{"compound": "TaWCo3Cu", "space_group": "R3m, #160", "system": "(0001)-plane biaxial strain: -0.5%", "method": "DFT (LDA)", "calculated band gap [eV]": 0.00}
{"compound": "In4Ga4As7Sb", "space_group": "Amm2, #38", "system": "under uniaxial strain of -1.6% in the [100] direction", "method": "DFT-PBE", "calculated band gap [eV]": 0.00}
{"compound": "Li2NbBiO6", "space_group": "R-3, #148", "method": "HSE06@PBE", "calculated band gap [eV]": 2.55}
{"compound": "6H-silicon carbide", "system": "+1.5% equibiaxial strain in (0001), other strain components zero", "method": "HSE06@PBE", "calculated band gap [eV]": 2.91, "measured": "unstrained SiC (6H, P63mc): band gap = 3.02 eV (298 K)"}
{"compound": "MgZnGe2O6", "space_group": "R3, #146", "system": "at the lattice parameters of MgZnSn2O6", "method": "GW (G₀W₀@PBE)", "calculated band gap [eV]": 3.48}
{"compound": "ordered Ge0.25Si0.75O2", "space_group": "P3, #143", "method": "TPSS", "calculated band gap [eV]": 5.04}
{"compound": "La2MoFeSi2", "space_group": "P-4m2, #115", "method": "DFT-PBE", "calculated band gap [eV]": 0.00}
{"compound": "BaCu", "space_group": "Pm-3m, #221", "method": "r2SCAN+D4", "calculated band gap [eV]": 0.00}
{"compound": "TaWTe3S", "system": "sheet", "method": "hybrid DFT (HSE06)", "calculated band gap [eV]": 0.00}
{"compound": "LaMnO3", "space_group": "R-3c", "system": "no spin", "method": "hybrid DFT (HSE06)", "calculated band gap [eV]": 0.52, "measured": "LaMnO3 (Pnma): band gap = 1.1 eV (approximate value)"}
{"compound": "WGe2O6", "space_group": "C222, #21", "method": "DFT-PBEsol", "calculated band gap [eV]": 0.00}
{"compound": "CaPt2Al9", "space_group": "P6/mmm, #191", "system": "(0001)-plane biaxial strain: -1%", "method": "DFT-PBE", "calculated band gap [eV]": 0.00}